DFT results

PET-OMat-S (machine-learned potential) run on ordered Hg0.4Zn0.6S (space group No. 160) (remark: without LO-TO splitting) finished: highest phonon wavenumber at q = 0 (without LO–TO splitting) = 319 cm-1
PET-OMat-S (machine-learned potential) run on SnGeSeTe (space group Cm) (remark: without LO-TO splitting) finished: highest phonon wavenumber at q = 0 (without LO–TO splitting) = 161 cm-1
SevenNet-0+D3(BJ) (machine-learned potential) run on Ga3AlAs2Sb2 (space group P3m1) (remark: without LO-TO splitting) finished: highest phonon wavenumber at q = 0 (without LO–TO splitting) = 291 cm-1
PBEsol run on AlCrMo (space group No. 107) (remark: without LO-TO splitting) finished: highest phonon wavenumber at q = 0 (without LO–TO splitting) = 363 cm-1
PBEsol run on CoRuTa2 (space group No. 123) (remark: not the ground state; without LO-TO splitting) finished: highest phonon wavenumber at q = 0 (without LO–TO splitting) = 167 cm-1
PET-OMat-S (machine-learned potential) run on AgMo2KC2 (space group No. 187) (remark: without LO-TO splitting) finished: highest phonon wavenumber at q = 0 (without LO–TO splitting) = 613 cm-1
PBEsol run on PtIrGeSi (space group No. 26) (remark: without LO-TO splitting) finished: highest phonon wavenumber at q = 0 (without LO–TO splitting) = 400 cm-1
PET-MAD-S 1.6 (machine-learned potential) run on RuWNb2N3 (space group No. 44) (remark: without LO-TO splitting) finished: highest phonon wavenumber at q = 0 (without LO–TO splitting) = 595 cm-1